Calculated properties

rhombohedral tungsten(IV) sulfide; AM05; calculated electronic band gap 0.89 eV; vs experiment: optical gap = 2.07 eV (3R)
rhombohedral InAlO3(11-20) surface (R3c, No. 161), 5.2 Å slab; DFT-r2SCAN; calculated electronic band gap 2.18 eV
tetragonal NaLiCl2(110) surface (P4/mmm, No. 123), 8.1 Å slab; DFT-PBE; calculated electronic band gap 5.34 eV
monoclinic ZrHfO4(010) surface (P2_1/m, No. 11), 3.4 Å slab; HSE06@PBE; calculated electronic band gap 6.29 eV
wurtzite cadmium(II) selenide; HSE06+D3(BJ); calculated electronic band gap 1.51 eV; vs experiment: band gap = 1.75 eV (hexagonal)
TiTaC2 (P4/mmm), (110) surface, 13.3 Å film; DFT (LDA); calculated electronic band gap 0.00 eV
MoPt, (100) film, about 11 Å thick ({0001} on the underlying hexagonal axes), with Ti for the outermost Mo; BLYP; calculated electronic band gap 0.00 eV
orthorhombic Hf3WO8(010) surface (Cmmm, No. 65), 10.4 Å slab; DFT-PBE; calculated electronic band gap 0.00 eV